Calculated properties

r²SCAN and r²SCAN+rVV10 run on Sr2CaP4 (Fdd2) (remark: signs depend on the cell's orientation) finished: r51^ion = 0.66 pm/V, r13^ion = 0.34 pm/V, r23^ion = -0.18 pm/V, r42^ion = 1.76 pm/V, r33^ion = 0.81 pm/V